Formula & Case & Theory & Remark & Result \\
\hline
anatase TiO2 with 4 V for Ti and 1 Ti vacancy in 16 formula units & lowest arrangement found, stress-free, space group C2, the ideal anatase cell's axes a ≤ b, single domain at 0 K and fixed strain & PBEsol & the same calculation in r2SCAN+rVV10 missed its lab check; the cell is polar, so this may be a frozen ferroelectric's response & dielectric constant along b between fields of ±1 MV/cm 81.6; field-induced polarization at 1 MV/cm along the b axis, for the stiffer field polarity 6.15 μC/cm2; volumetric capacitive energy density at 1 MV cm⁻¹ along b, for the field sign giving the smaller induced polarization 2.79 J/cm³; b-axis polarisation at 1 MV/cm relative to zero field (softer sense) 8.12 μC/cm2; stored energy density at 1 MV/cm along the b axis for the softer field polarity 2.67 J/cm³ \\
(La, Al) co-doped Ruddlesden-Popper Sr5Ti4O13 (1 La on Sr sites and 1 Al on Ti sites per 2 formula units) & lowest-energy configuration found, zero stress, SG C2, ideal RP axes a ≤ b, single-domain, 0 K, strain held fixed & LDA & the same calculation in r2SCAN+rVV10 missed its lab check; functionals disagree on whether it's polar; the cell is polar, so this may be a frozen ferroelectric's response; its symmetry isn't settled & εr along a between E = −1 and +1 MV/cm 106; field-induced polarization along a at 1 MV/cm 9.29 μC/cm2; Wst (1 MV/cm, E ∥ a) 3.97 J/cm³ \\
perovskite CaTiO3 with 4 Ca replaced by Na and 4 Ti by Nb in a supercell of 8 formula units & single SQS cell clamped at its stress-free shape and volume, P1 space group, pseudocubic setting with a ≤ b ≤ c, one domain, T = 0 K & PBEsol & the same calculation in r2SCAN+rVV10 missed its lab check; the perovskite cell's tilts and polarity may come from its cation order; seems to include a switch that may be irreversible; the cell is polar, so this may be a frozen ferroelectric's response; r2SCAN+rVV10 overestimates undoped CaTiO3's permittivity & εr along a between E = −1 and +1 MV/cm 182; field-induced polarization along a at 1 MV/cm (stiffer sense) 11.82 μC/cm2; energy storage density at 1 MV/cm along the a axis, in the stiffer sense 5.25 J/cm³; induced dipole moment per unit volume along a at 1 MV/cm (softer bias polarity) 20.17 μC/cm2; energy-storage density W at E = 1 MV/cm (E ∥ a, softer sense) 8.47 J/cm³ \\
cell of 16 MgO formula units in the NaCl structure with 8 Zn substituting for Mg & single SQS cell clamped at its stress-free shape and volume, P1 space group, pseudocubic setting with a ≤ b ≤ c, one domain, T = 0 K & r2SCAN+rVV10 with PBEsol's Born charges and ε∞ & not checked against measurements; r2SCAN+rVV10 misses the rise in permittivity seen in real (Be,Mg)O films & dielectric constant along b between fields of ±1 MV/cm 14.7; field-induced polarization at 1 MV/cm along the b axis, for the stiffer field polarity 1.21 μC/cm2; volumetric capacitive energy density at 1 MV cm⁻¹ along b, for the field sign giving the smaller induced polarization 0.60 J/cm³; b-axis polarisation at 1 MV/cm relative to zero field (softer sense) 1.22 μC/cm2; stored energy density at 1 MV/cm along the b axis for the softer field polarity 0.60 J/cm³ \\
Pb-doped Sr4Ti3O10 (Ruddlesden-Popper phase, 4 Sr replaced per 2 formula units) & lowest-energy configuration found, zero stress, SG P1, ideal RP axes a ≤ b, single-domain, 0 K, strain held fixed & PBEsol & the same calculation in r2SCAN+rVV10 missed its lab check; the cell is polar, so this may be a frozen ferroelectric's response & εr along a between E = −1 and +1 MV/cm 123; field-induced polarization along a at 1 MV/cm (stiffer sense) 10.68 μC/cm2; energy storage density at 1 MV/cm along the a axis, in the stiffer sense 4.80 J/cm³; induced dipole moment per unit volume along a at 1 MV/cm (softer bias polarity) 10.90 μC/cm2; energy-storage density W at E = 1 MV/cm (E ∥ a, softer sense) 4.88 J/cm³ \\
perovskite SrZrO3/BaZrO3 (001) superlattice & superlattice of 1 and 1 alternating cation planes, stress-free, P21/m, pseudocubic a ≤ b, clamped single domain at 0 K & PBEsol & not checked against measurements & cross-plane relative permittivity εr between applied fields of ±1 MV/cm 45.0; field-induced out-of-plane polarization at 1 MV/cm 3.90 μC/cm2; stored energy density at an out-of-plane field of 1 MV/cm 1.94 J/cm³ \\
perovskite CaTiO3 with 1 Bi_Ca and 1 Na_Ca substitutions in 8 formula units & lowest-energy config. found, stress = 0, SG Pm, pseudocubic a ≤ b ≤ c, single domain, 0 K, const. strain & PBEsol & the same calculation in r2SCAN+rVV10 missed its lab check; the perovskite cell's tilts and polarity may come from its cation order; the cell is polar, so this may be a frozen ferroelectric's response; r2SCAN+rVV10 overestimates undoped CaTiO3's permittivity & εr along a between E = −1 and +1 MV/cm 197; field-induced polarization along a at 1 MV/cm 17.32 μC/cm2; Wst (1 MV/cm, E ∥ a) 6.67 J/cm³ \\
8-formula-unit BaZrO3 perovskite supercell with 2 Hf substituted for Zr & one quasi-random cell, stress-free, space group Cmcm, pseudocubic axes a ≤ b ≤ c, single domain at 0 K and fixed strain & LDA & not checked against measurements; its symmetry isn't settled & εr along a between E = −1 and +1 MV/cm 46.9; field-induced polarization along a at 1 MV/cm 4.07 μC/cm2; Wst (1 MV/cm, E ∥ a) 2.03 J/cm³ \\